Computed values

| Compound | Symmetry | Case | Functional | Remark | Result |
|---|---|---|---|---|---|
| NiAs-type magnesium telluride | P6$_{3}$/mmc, hexagonal | substitutional Y on the Mg site, substitution level 1/18 | SCAN+rVV10 | doubtful | net spin magnetisation per cell 0.500 μB; largest local magnetic moment (spin contribution) 0.176 μB |
| InAl$_{5}$Sb$_{6}$ | Pm, monoclinic | neutral vacant Sb site (site 6 of 6), periodic cell with 48 atoms | HLE17 | - | net spin magnetisation per cell 0.996 μB; largest local magnetic moment (spin contribution) 0.127 μB |
| BaLa2MnS5 | I4/mcm | Zr substituting for La, 1 in 8 | r²SCAN | not the ground state | net spin magnetisation per cell 19 μB; largest local magnetic moment (spin contribution) 4.088 μB |
| Cs$_{2}$PdHgBr$_{6}$ | I4/mmm, tetragonal | neutral Hg-on-Cs antisite, periodic cell with 40 atoms | mTASK | - | net spin magnetisation per cell 0.989 μB; largest local magnetic moment (spin contribution) 0.421 μB |
| NaAgIn$_{2}$Te$_{4}$ | I$\bar{4}$, tetragonal | neutral Ag-on-In antisite (site 2 of 2), periodic cell with 32 atoms | r2SCAN+D4 | doubtful: the moment doesn't fit the electron count, so bands are partly filled on this k-mesh | net spin magnetisation per cell 1.19 μB; largest local magnetic moment (spin contribution) 0.119 μB |
| silica | C2/c, monoclinic | substitutional Br on the O site (site 1 of 3), dopant: Br, 2.78% | r²SCAN | - | net spin magnetisation per cell 1 μB; largest local magnetic moment (spin contribution) 0.139 μB |
| ZrSHBr | - | neutral Br vacancy in a sheet, 48-atom cell | r²SCAN | - | net spin magnetisation per cell 1 μB; largest local magnetic moment (spin contribution) 0.082 μB |
| Fe$_{5}$Sn | P$\bar{3}$m1, trigonal | neutral Sn-on-Fe antisite (next to 8 Fe and 3 Sn), periodic cell with 36 atoms | AM05 | doubtful | net spin magnetisation per cell 65.28 μB |
| Mg$_{3}$Ga$_{2}$O$_{6}$ | R3m, rhombohedral | neutral vacant Ga site (5-fold site), periodic cell with 33 atoms | GGA-PBEsol | - | net spin magnetisation per cell 3 μB; largest local magnetic moment (spin contribution) 0.522 μB |
| Ca2Sb2O7 | Fd-3m | neutral Sb vacancy, 44-atom cell | DFT-LDA | - | net spin magnetisation per cell 5 μB; largest local magnetic moment (spin contribution) 0.472 μB |
| Mg25Mn2Se27 | R3m | far pair | r²SCAN | - | net spin magnetisation per cell 10 μB; largest local magnetic moment (spin contribution) 4.467 μB; defect–defect interaction energy (negative if attractive) 0.000 eV |
| zinc selenite | Pnma, orthorhombic | substitutional Bi on the Zn site, substitution level 1/8 | r²SCAN | - | net spin magnetisation per cell 1 μB; largest local magnetic moment (spin contribution) 0.183 μB |
| In$_{2}$GaAl$_{3}$P$_{6}$ | Pm, monoclinic | neutral vacant Al site (site 1 of 3), periodic cell with 24 atoms | r²SCAN | doubtful: the moment doesn't fit the electron count, so bands are partly filled on this k-mesh | net spin magnetisation per cell 1.158 μB; largest local magnetic moment (spin contribution) 0.413 μB |
| VTaO$_{4}$ | C2/m, monoclinic | neutral vacant O site (site 2 of 4), periodic cell with 36 atoms | r²SCAN | - | net spin magnetisation per cell 14 μB; largest local magnetic moment (spin contribution) 1.899 μB |
| MgCo | Fd$\bar{3}$m, cubic | neutral N in an interstitial position, periodic cell with 24 atoms | r2SCAN+rVV10 | doubtful | net spin magnetisation per cell 20.21 μB |
| silicon carbide | P3m1, trigonal | substitutional Co on the Si site (site 4 of 5), substitution level 1/20 | r2SCAN+rVV10 | - | net spin magnetisation per cell 1 μB; largest local magnetic moment (spin contribution) 1.036 μB |
| Mg$_{2}$BiPO$_{6}$ | Cmcm, orthorhombic | substitutional Si on the Bi site, substitution level 1/4 | DFT-LDA | - | net spin magnetisation per cell 1 μB; largest local magnetic moment (spin contribution) 0.254 μB |
| potassium metatitanate | Cmcm, orthorhombic | substitutional vanadium on the Ti site, substitution level 1/6 | r2SCAN+D3(BJ)-ATM | - | net spin magnetisation per cell 1 μB; largest local magnetic moment (spin contribution) 0.754 μB |
| silver indium selenide | R$\bar{3}$m, rhombohedral | substitutional Mn on the Ag site, dopant: Mn, 25% | WC | doubtful: the moment doesn't fit the electron count, so bands are partly filled on this k-mesh | net spin magnetisation per cell 4.942 μB; largest local magnetic moment (spin contribution) 4.342 μB |
| TiGeSe6 | P-1 | Y substituting for Ti, 1 in 4 | HSE06+D3(BJ) | doubtful | net spin magnetisation per cell 0.500 μB; largest local magnetic moment (spin contribution) 0.096 μB |
| monoclinic zinc molybdate | - | substitutional Re on the Zn site, substitution level 1/4 | HLE16 | - | net spin magnetisation per cell 1.002 μB |
| rhombohedral graphite (carbon) | R$\bar{3}$m, rhombohedral | substitutional Li, substitution level 1/64 | B1WC | doubtful: the cell's symmetry or starting geometry may have kept it from a lower structure | net spin magnetisation per cell 3 μB; largest local magnetic moment (spin contribution) 0.454 μB |
| CsRb$_{3}$Cu$_{2}$As$_{2}$ | Pm, monoclinic | neutral vacant Rb site (next to 4 As, 2 Cs, 4 Cu and 5 Rb), periodic cell with 32 atoms | r²SCAN | - | net spin magnetisation per cell 1 μB; largest local magnetic moment (spin contribution) 0.053 μB |
| Li$_{2}$LaBiSe$_{4}$ | P2/m, monoclinic | neutral vacant La site, periodic cell with 32 atoms | AM05 | - | net spin magnetisation per cell 0.985 μB; largest local magnetic moment (spin contribution) 0.185 μB |
| alumina | Pm, monoclinic | substitutional N on the O site (site 8 of 9), substitution level 1/18 | r2SCAN+D3(BJ) | - | net spin magnetisation per cell 1 μB; largest local magnetic moment (spin contribution) 0.637 μB |
| niobium oxide arsenate | P4/n, tetragonal | substitutional Sn on the Nb site, substitution level 1/4 | r²SCAN | - | net spin magnetisation per cell 1 μB; largest local magnetic moment (spin contribution) 0.765 μB |
| Zr$_{2}$MoCu | Fm$\bar{3}$m, cubic | substitutional vanadium on the Mo site, substitution level 1/8 | GGA-PBEsol | doubtful | net spin magnetisation per cell 0.696 μB |
| MnFe$_{2}$Al | I4/mmm, tetragonal | substitutional Cr on the Fe site, substitution level 1/16 | GGA-PBEsol | doubtful: the moment doesn't fit the electron count, so bands are partly filled on this k-mesh | net spin magnetisation per cell 1.883 μB; largest local magnetic moment (spin contribution) 2.164 μB |
| Ga3Al5As4Sb4 | R3m | Si substituting for Sb (site 4 of 4), 1 in 12 | GGA-PBEsol | doubtful: it relaxed to a cell whose proportions differ from the given one's by over 8% | net spin magnetisation per cell 0.222 μB; largest local magnetic moment (spin contribution) 0.030 μB |
| scheelite-type strontium molybdate | - | substitutional Cu on the Mo site, substitution level 1/4 | r²SCAN | - | net spin magnetisation per cell 5 μB; largest local magnetic moment (spin contribution) 0.973 μB |
| delafossite AgAlO2 | R-3m | Ta substituting for Ag, 1 in 7 | PBEsol+SOC | - | net spin magnetisation per cell 1.99 μB; largest magnitude of the atomic orbital moment μ$_{L}$ 0.115 μB |
| Ga$_{5}$N$_{2}$As$_{2}$Sb | R3m, rhombohedral | substitutional Ge on the As site (site 1 of 2), substitution level 1/8 | GGA-PBEsol | doubtful: the moment doesn't fit the electron count, so bands are partly filled on this k-mesh | net spin magnetisation per cell 0.559 μB; largest local magnetic moment (spin contribution) 0.095 μB |